{"formula": "MgCoSb", "sg": "#166", "xc": "DFT-r2SCAN", "Co-site μ_spin magnitude (incl. SOC) [μ_B]": 1.12}